We ran PBEsol on IrFeSc$_{4}$CsTe$_{2}$ [P4/mmm] and found that its bulk elastic modulus is 43 GPa.